1. triclinic Cu4O(AsO4)2: r2SCAN bulk modulus K 75 GPa
2. Ca1 O6 Sn1 Te1 [P312, no. 149]: r2SCAN+U, scaled to measurement photoluminescence (PL) emission energy of divalent manganese from r2SCAN with a Hubbard U correction 2.49 eV
3. (010)-oriented Gd3 Pt1 surface [Pnma, no. 62]: RPBE H adsorption energy (RPBE) -0.83 eV, S adsorption energy (RPBE) -3.24 eV, RPBE adsorption energy difference E_ads(H) − E_ads(S) 2.41 eV
4. Sc2Fe3Si [P63/mmc]: r2SCAN G 90 GPa, elastic modulus (E) 217 GPa
5. C2 Ta1 Ti2 [C2/m, no. 12]: r2SCAN magnetization M 0.00 μ_B/atom
6. (0001)-oriented I3 Ir2 La4 surface [P-3m1, no. 164]: r2SCAN+rVV10 vacuum work function 4.97 eV
7. Na4WO5 [P-1]: r2SCAN+rVV10 magnetization M 0.00 μ_B/atom
8. NaTaWO6 [Imma]: HSE06 calculated minimum direct band gap 4.44 eV
9. KScS2 [R-3m]: r2SCAN heat of formation -2.04 eV/atom
10. Nb2CAs MAX phase [P63/mmc, no. 194]: r2SCAN average volume per atom 14.4 Å³/atom
11. Ca7 O32 Pd1 Sr24 [R3m, no. 160]: PBE0 calculated bandgap energy 3.32 eV
12. (11-23)-oriented Al2 S6 Zn3 surface [R3, no. 146]: r2SCAN+rVV10 specific surface energy 0.76 J m-2